Computed values

H-Ge(100) surface (2×1, 1 H on each dimer atom), etch step (*Ge)2(*GeH)GeH + H2(g) → (*Ge)2GeH2 + *GeH2 (H2 breaking the Ge-Ge dimer bond), 1.28 nm² surface cell by transition-state theory on r²SCAN+rVV10 (remark: this method missed its lab check on barriers) → base-10 logarithm of the reaction rate in s⁻¹ per unoccupied site, starting from the gaseous reactant at 1 Torr and 25 °C -30.4, base-10 logarithm of the reaction rate in s⁻¹ per unoccupied site, starting from the gaseous reactant at 1 Torr and 250 °C -14.9, base-10 logarithm of the reaction rate in s⁻¹ per unoccupied site, starting from the gaseous reactant at 1 Torr and 600 °C -6.5
α-cristobalite SiO2(101) with 4.9 single silanols per nm², etch step (*O)2TiF2 + H2O(g) → (*O)TiF2(OH) + *OH (H2O breaking the Ti-O back bond; once the site has reacted with 1 HF; Ti in place of the reacting Si atom; the site also has a dative bond to *OH), 1.63 nm² cell by transition-state theory on rev-vdW-DF2//r²SCAN+rVV10 (remark: r2SCAN+rVV10 missed its lab check on barriers) → base-10 logarithm of the reaction rate in s⁻¹ per unoccupied site, starting from the gaseous reactant at 1 Torr and 25 °C -4.0, base-10 logarithm of the reaction rate in s⁻¹ per unoccupied site, starting from the gaseous reactant at 1 Torr and 250 °C -1.6, base-10 logarithm of the reaction rate in s⁻¹ per unoccupied site, starting from the gaseous reactant at 1 Torr and 600 °C -0.2, log10 of the elementary-step rate constant in s⁻¹ from the adsorbed state at T = 25 °C -2.4, log10 of the elementary-step rate constant in s⁻¹ from the adsorbed state at T = 250 °C 3.9, log10 of the elementary-step rate constant in s⁻¹ from the adsorbed state at T = 600 °C 7.2
clean Si(001) 2×1, reaction PH3(g) → PH2* + H* (dissociative adsorption; PH2 goes to the Si atom and H to the C atom) at the two atoms of one dimer (bare Si and bare C), 2.36 nm² surface cell by transition-state theory on HSE06-D3(BJ)//r²SCAN+rVV10 (remark: r2SCAN+rVV10 missed its lab check on barriers) → log₁₀ of the rate of crossing the barrier from the gas, per free site, in s⁻¹, at p = 1 Torr and T = 600 °C 4.6, log₁₀ of the rate of crossing the barrier from the gas, per free site, in s⁻¹, at p = 1 Torr and T = 800 °C 4.3, log₁₀ of the rate of crossing the barrier from the gas, per free site, in s⁻¹, at p = 1 Torr and T = 1000 °C 4.1
Si(111), with one H on each top Si atom, etch step (*Si)3SiH + HCl(g) → (*Si)3SiCl + H2(g) (HCl replacing H), 1.15 nm² cell by transition-state theory on rev-vdW-DF2//r²SCAN+rVV10 (remark: r2SCAN+rVV10 missed its lab check on barriers) → log10 of the rate per vacant site in s⁻¹ for barrier crossing from the gas phase, 1 Torr and 25 °C -15.7, log10 of the rate per vacant site in s⁻¹ for barrier crossing from the gas phase, 1 Torr and 250 °C -7.6, log10 of the rate per vacant site in s⁻¹ for barrier crossing from the gas phase, 1 Torr and 600 °C -3.2, log10 k$_{ads}$→TS (s⁻¹) at 25 °C, adsorbed state as reactant -8.7
α-AlF3(01-12) with one added AlF3 unit, ligand transfer F* + SiCl(CH3)3 → Cl* + SiF(CH3)3, which hands Cl to the added Al atom (originally bonded to 5 F), 1.92 nm² cell by transition-state theory on r²SCAN+rVV10 (remark: this method missed its lab check on barriers; the barrier may be largely the molecule's release from another site) → log10 of the rate per vacant site in s⁻¹ for barrier crossing from the gas phase, 1 Torr and 250 °C -6.9, log10 of the rate per vacant site in s⁻¹ for barrier crossing from the gas phase, 1 Torr and 350 °C -5.6, log10 k$_{ads}$→TS (s⁻¹) at 150 °C, adsorbed state as reactant -9.1, log10 k$_{ads}$→TS (s⁻¹) at 250 °C, adsorbed state as reactant -4.9, log10 k$_{ads}$→TS (s⁻¹) at 350 °C, adsorbed state as reactant -2.0
F-terminated α-Al$_2$O$_3$(0001) (10.2 F/nm²), ligand transfer F* + SiCl4 → Cl* + SiFCl3, which hands Cl to a top Al atom (originally bonded to 2 O and 2 F), 1.37 nm² surface cell by transition-state theory on rev-vdW-DF2//r²SCAN+rVV10 (remark: r2SCAN+rVV10 missed its lab check on barriers; the starting site has a lower form) → log10 of the rate per vacant site in s⁻¹ for barrier crossing from the gas phase, 1 Torr and 150 °C -2.7, log10 of the rate per vacant site in s⁻¹ for barrier crossing from the gas phase, 1 Torr and 250 °C -2.0, log10 of the rate per vacant site in s⁻¹ for barrier crossing from the gas phase, 1 Torr and 350 °C -1.5, log10 k$_{ads}$→TS (s⁻¹) at 150 °C, adsorbed state as reactant 6.3, log10 k$_{ads}$→TS (s⁻¹) at 250 °C, adsorbed state as reactant 7.4, log10 k$_{ads}$→TS (s⁻¹) at 350 °C, adsorbed state as reactant 8.1
Si0.5Ge0.5(100)-(2×1), with one H on each dimer atom, reaction Si-H* + SiH2Cl2 → Si-SiH2Cl* + HCl (ligand exchange on a hydrogen-ended surface), 1.22 nm² cell by transition-state theory on ωB97M-V//r²SCAN+rVV10 with a CCSD(T) cluster correction (remark: not checked against measurements; one random arrangement of the alloy) → log₁₀ of the rate of crossing the barrier from the gas, per free site, in s⁻¹, at p = 1 Torr and T = 100 °C -22.3, log₁₀ of the rate of crossing the barrier from the gas, per free site, in s⁻¹, at p = 1 Torr and T = 200 °C -17.1, log₁₀ of the rate of crossing the barrier from the gas, per free site, in s⁻¹, at p = 1 Torr and T = 300 °C -13.8, log₁₀ of the rate of crossing the barrier from the gas, per free site, in s⁻¹, at p = 1 Torr and T = 400 °C -11.3, log10 k$_{ads}$→TS (k in s⁻¹) at 100 °C -15.2, log10 k$_{ads}$→TS (k in s⁻¹) at 200 °C -9.3
pristine Cu(100) surface, etch step CHF3(g) → CHF2 (on 1 Cu) + F (on 3 Cu) (CHF3 breaking its C-F bond), 1.01 nm² surface cell by transition-state theory on RPBE//r²SCAN+rVV10 (remark: not checked against measurements) → log10 of the rate per vacant site in s⁻¹ for barrier crossing from the gas phase, 1 Torr and 25 °C -28.0, log10 of the rate per vacant site in s⁻¹ for barrier crossing from the gas phase, 1 Torr and 250 °C -14.4, log10 of the rate per vacant site in s⁻¹ for barrier crossing from the gas phase, 1 Torr and 600 °C -6.9